Zn5HgSe6 (space group P1, triclinic), neutral zinc vacancy (site 1 of 5), 24-atom simulation cell, with respect to the elemental phases | HSE06 hybrid DFT (remark: doubtful: it includes the strain energy of another functional's geometry) | formation enthalpy: 4.2 eV
Rh3Ir3Mo2 (space group P-6m2, hexagonal), neutral interstitial nitrogen atom, 24-atom simulation cell, with respect to the elemental phases | r2SCAN+rVV10+SOC (remark: doubtful: it includes the strain energy of another functional's geometry) | formation enthalpy: 2.1 eV
Cu2Sc2Sr3O5Se2 (space group I4/mmm, tetragonal), neutral oxygen vacancy (4-fold site), 28-atom simulation cell, with respect to the elemental phases | r2SCAN meta-GGA | formation enthalpy: 6.8 eV
TiSi2C3 (space group Cm, monoclinic), neutral silicon vacancy (site 2 of 4), 48-atom simulation cell, with respect to the elemental phases | PET-OMat-S (machine-learned potential) | formation enthalpy: 3.8 eV
Ca3SrBa4 (space group P4/mmm, tetragonal), neutral strontium interstitial, 32-atom simulation cell, with respect to the elemental phases | r2SCAN meta-GGA | formation enthalpy: 1.1 eV
Al3GaPt4Sr2 (space group P-4m2, tetragonal), neutral aluminum vacancy (5-fold site), 30-atom simulation cell, with respect to the elemental phases | HSE06 hybrid DFT (remark: doubtful: it includes the strain energy of another functional's geometry) | formation enthalpy: 2.3 eV
Ni5CoSi6 (space group Pmm2, orthorhombic), neutral silicon vacancy (site 4 of 6), 48-atom simulation cell, with respect to the elemental phases | SevenNet-0 (machine-learned potential) | formation enthalpy: 1.3 eV
V3Ir4Al8 (space group Pm-3m), neutral Ir vacancy (14-fold site), 30-atom cell, from the pure elements | PET-OMat-S (machine-learned potential) | formation enthalpy: 3.0 eV
Pb2RuCaO6 (space group P21/c, monoclinic), neutral oxygen vacancy (site 1 of 3), 40-atom simulation cell, with respect to the elemental phases | DFT (PBEsol) | formation enthalpy: 2.7 eV
InCr6Si (space group Pm-3, cubic), neutral indium vacancy, 32-atom simulation cell, with respect to the elemental phases | SCAN (remark: doubtful: it includes the strain energy of another functional's geometry) | formation enthalpy: 2.5 eV
Cu5ZrSc4 (space group P4/mmm, tetragonal), neutral scandium-on-zirconium antisite defect, 40-atom simulation cell, with respect to the elemental phases | DFT (PBEsol) | formation enthalpy: -0.3 eV
BaSrNCl (space group R3m), neutral Sr vacancy, 28-atom cell, from the pure elements | MACE-MPA-0 (machine-learned potential) | formation enthalpy: 2.3 eV
Sc3O (space group P6322, hexagonal), neutral interstitial carbon atom, 24-atom cell, O-rich growth conditions | r2SCAN meta-GGA | formation enthalpy: -1.5 eV
RhMoNbTa (space group F-43m, cubic), neutral molybdenum-on-tantalum antisite defect, 32-atom simulation cell, with respect to the elemental phases | OFR2 (remark: doubtful: it includes the strain energy of another functional's geometry) | formation enthalpy: 0.9 eV
Ge4STe3 (space group Cm, monoclinic), neutral sulfur vacancy (site 1 of 2), 32-atom simulation cell, with respect to the elemental phases | r2SCAN meta-GGA | formation enthalpy: 1.7 eV
FePtPdCu (space group I-4m2), neutral Pd vacancy, 32-atom cell, from the pure elements | DFT (PBEsol) | formation enthalpy: 2.0 eV
Fe9Co2Pt (space group P4/mmm), neutral Co vacancy, 24-atom cell, from the pure elements | SCAN+rVV10 (remark: doubtful: it includes the strain energy of another functional's geometry) | formation enthalpy: 2.7 eV
Zr7CN6 (space group C2/m, monoclinic), neutral zirconium vacancy (site 3 of 4), 42-atom simulation cell, with respect to the elemental phases | r2SCAN+SOC (remark: doubtful: it includes the strain energy of another functional's geometry) | formation enthalpy: 2.9 eV
AgCrTiS4 (space group I212121), neutral Ag vacancy, 28-atom cell, from the pure elements | PET-OMat-S (machine-learned potential) | formation enthalpy: 0.5 eV
Mg3Ag12Al (space group P4/mmm), neutral Al-on-Mg antisite (site 2 of 2), 32-atom cell, from the pure elements | r2SCAN+SOC (remark: doubtful: it includes the strain energy of another functional's geometry) | formation enthalpy: 0.4 eV
PdCr2Te6, neutral tellurium vacancy in a sheet, 36-atom simulation cell, with respect to the elemental phases | r2SCAN meta-GGA | formation enthalpy: 1.3 eV
Mo3W2Ta (space group P4/mmm, tetragonal), neutral tungsten vacancy, 24-atom simulation cell, with respect to the elemental phases | SG4 (remark: doubtful: it includes the strain energy of another functional's geometry) | formation enthalpy: 4.3 eV
Pt7Rh2 (space group P-31m, trigonal), neutral rhodium vacancy, 27-atom cell, Rh-rich growth conditions | OFR2 (remark: doubtful: it includes the strain energy of another functional's geometry) | formation enthalpy: 1.1 eV
ScSbSe2Te (space group P1, triclinic), neutral scandium vacancy (next to 3 Se and 3 Te), 30-atom simulation cell, with respect to the elemental phases | rVV10 | formation enthalpy: 4.1 eV